DFT results

Task: estimate the rev-vdW-DF2 result for NbOCl3 in P-421m (+3.6% uniaxial strain along [100], other dimensions held).
Answer: energy relative to the unstrained cell 0.768 meV/atom and uniaxial stress, positive in tension 0.529 GPa

Task: estimate the PBE+D3(BJ) result for ZrPCl in P3m1 (+2.4% biaxial strain in the (0001) plane, other dimensions held).
Answer: energy relative to the unstrained cell 8.798 meV/atom and mean in-plane stress, positive in tension 2.807 GPa

Task: estimate the GGA-PBE result for ordered Mg$_{0.25}$Cd$_{0.25}$Zn$_{0.5}$O in P3m1, No. 156 (+1.5% biaxial strain in the (0001) plane).
Answer: energy relative to the unstrained cell 2.869 meV/atom and mean in-plane stress, positive in tension 2.382 GPa

Task: estimate the PET-MAD-S 1.6 (machine-learned potential) result for hexagonal WSi2 in P6222 (-2% biaxial strain in the (11-20) plane).
Answer: energy relative to the unstrained cell 17.75 meV/atom and mean in-plane stress, positive in tension -11.06 GPa

Task: estimate the PET-OMat-S+D3(BJ) (machine-learned potential) result for YNbO$_4$ (yttrium niobate) in P2/c, No. 13 (-0.75% biaxial strain in the (010) plane).
Answer: energy relative to the unstrained cell 1.409 meV/atom and mean in-plane stress, positive in tension -2.459 GPa

Q: What does PET-MAD-S 1.6 (machine-learned potential) give for ordered NbAs$_{0.5}$P$_{0.5}$ in Cm, No. 8 (-1.5% uniaxial strain along [100])?
A: The energy relative to the unstrained cell is 1.991 meV/atom and the uniaxial stress, positive in tension is -2.640 GPa.

Task: estimate the GGA-PBE result for Zn2InAl3O8 in Cm (-4.5% biaxial strain in the (100) plane).
Answer: energy relative to the unstrained cell 52.48 meV/atom and mean in-plane stress, positive in tension -18.46 GPa

Q: What does GGA-PBEsol give for orthorhombic lanthanum tantalate (+2.4% biaxial strain in the (001) plane)?
A: The energy relative to the unstrained cell is 10.57 meV/atom and the mean in-plane stress, positive in tension is 5.476 GPa.

Task: estimate the GFN1-xTB (tight binding) result for Ga$_3$PAs$_2$ in P3m1, No. 156 (-3% uniaxial strain along [1-100], other dimensions held).
Answer: energy relative to the unstrained cell 7.513 meV/atom and uniaxial stress, positive in tension -3.511 GPa

Q: What does PBE+D3(BJ) give for BiSn in Fm-3m (+2% uniaxial strain along [110], other dimensions held)?
A: The energy relative to the unstrained cell is 3.097 meV/atom and the uniaxial stress, positive in tension is 1.512 GPa.

Q: What does SevenNet-0 (machine-learned potential) give for Al$_3$PAs$_2$ in P3m1, No. 156 (+3% shear strain between [11-20] and [0001])?
A: The energy relative to the unstrained cell is 2.006 meV/atom and the shear stress is 0.946 GPa.

Q: What does GFN1-xTB (tight binding) give for Si$_7$Ge$_4$Sn$_3$ in Cm, No. 8 (+3.6% biaxial strain in the (010) plane)?
A: The energy relative to the unstrained cell is 25.79 meV/atom and the mean in-plane stress, positive in tension is 4.463 GPa.

Q: What does GGA-PBE give for TaVN2 in P-6m2 (-2.4% biaxial strain in the (10-10) plane) (remark: doubtful)?
A: The energy relative to the unstrained cell is 29.30 meV/atom.

Task: estimate the GGA-PBEsol result for t-zirconia (+1% uniaxial strain along [110]).
Answer: energy relative to the unstrained cell 1.363 meV/atom and uniaxial stress, positive in tension 4.205 GPa

Task: estimate the GFN1-xTB (tight binding) result for rutile titanium dioxide in P4$_2$/mnm, No. 136 (-1.2% biaxial strain in the (100) plane).
Answer: energy relative to the unstrained cell 2.105 meV/atom and mean in-plane stress, positive in tension -3.015 GPa

Task: estimate the PBE+D3(BJ) result for CaMgCd$_2$Cl$_8$ in P2/m, No. 10 (+3.38% shear strain between [010] and [100]).
Answer: energy relative to the unstrained cell 1.482 meV/atom and shear stress 0.563 GPa